Simulation summary

| Crystal | Case | Functional | Remark | CQ(⁷⁵As) [MHz] | Spin-up minus spin-down electron count in the atom's Voronoi cell [electrons] |
|---|---|---|---|---|---|
| zinc-blende GaAs | Ga(As)–Ga(As) complex, charge 0, spin 1, about Cs symmetry, nucleus: As with 4 Ga at 2.45 to 2.47 Å, 3.91 Å from the atom with the most spin | PBEsol on HSE06 geometries | the ground state is unsure; not a gapped ground state in this method | 17.1 | 0.108 |